Computed values

We ran transition-state theory on ωB97M-V//r2SCAN+rVV10 on the reaction [C6H6N]* + GaCl3 → Cl* + [C6H6N]GaCl2 at a full inhibitor layer of aniline (bound by aniline + OH* → C6H6N* + H2O; 4.2 per nm²), less one molecule per cell, on a-HfO2 (6.7 OH/nm²) (10 Pa gas pressure, 1.19 nm² cell) (remark: not checked against measurements; from a constrained structure, not a true saddle; one patch of a glass that a learned potential made; with estimated vibrations) and found that its log10 of the rate constant of the reaction from the adsorbed state in s⁻¹ (250 °C) is 8.5. We ran r2SCAN+rVV10 on the reaction [C2H3O2]* + CoCp2 → C5H5* + [C2H3O2]Co(C5H5)* (CoCp2 = bis(cyclopentadienyl)cobalt) at a full inhibitor layer of acetic acid (bound by AcOH → C2H3O2* + ½ H2; 7.6 per nm²) on bare ruthenium(0001) (1.57 nm² supercell) (remark: not checked against measurements; from a constrained structure, not a true saddle) and found that its transition-state energy (relative to the separated reactants) is 4.41 eV and its activation barrier (from the adsorbed state) is 4.78 eV. When the reaction C6H6O3P* + H* → PhPO3H2 at a full inhibitor layer of phenylphosphonic acid (bound by PhPO3H2 + OH* → PC6H6O3* + H2O; 3.4 per nm²) on amorphous SiO2 with 4.1 OH per nm² (1.45 nm² cell) is calculated with r2SCAN+rVV10 (remark: one patch of a glass that a learned potential made; the saddle may be that of another motion; the slab has a lower form), the H-O distance at the transition state (a bond that the reaction forms) is 0.97 Å, the O-Si distance at the transition state (a bond that the reaction forms) is 1.67 Å, the O-H distance at the transition state (a bond that the reaction breaks) is 2.77 Å, the O-Si distance at the transition state (a bond that the reaction breaks) is 4.15 Å, the lower bound on the transition state's imaginary frequency is 74 cm-1 and the zero-point correction to the activation barrier is -0.02 eV. When the reaction Ru(tmm)(CO)3 → Ru(tmm)(CO)2* + CO (Ru(tmm)(CO)3 = tricarbonyl(trimethylenemethane)ruthenium) at a full inhibitor layer of (dimethylamino)trimethylsilane (bound by SiMe3(NMe2) + H* → SiC3H9* + C2H7N; 2.3 per nm²), less one molecule per cell, on hydroxylated rutile SnO2(110), with 4.7 terminal OH and 4.7 bridging OH per nm² (10 Pa gas pressure, 1.29 nm² cell) is calculated with transition-state theory on rev-vdW-DF2//r2SCAN+rVV10 (remark: not checked against measurements; sensitive to the slab's thickness; with estimated vibrations), the Arrhenius activation energy of desorption of the gaseous product (250 °C) is 0.05 eV and the log10 of the rate constant of desorption of the gaseous product in s⁻¹ (250 °C) is 12.7.